DFT results

r²SCAN run on Ba2Zn2AsPO (Cm), temperature: 300 K finished: lattice thermal conductivity = 2.4 W/mK, κ_lat without phonon-isotope scattering = 2.5 W/mK, lattice thermal conductivity including grain-boundary scattering (100 nm grains) = 1.7 W/mK, phonon thermal diffusivity Dph = 1.4 mm²/s, volumetric specific heat at constant volume = 1.76 MJ/(m³ K), heat-capacity-weighted anharmonic phonon linewidth as a percentage of frequency = 3.1